{"formula": "substitutional Si on the Ga site near the interface of Si₃N₄ on the polar faces of GaN", "case": "depth 5.9 Å in the GaN, Ga-polar (0001) face against Si₃N₄, interface 1", "xc": "TASK", "remark": "one site in one model; shallow levels aren't counted", "thermodynamically stable charge state for all Fermi levels in the GaN gap [e]": 1}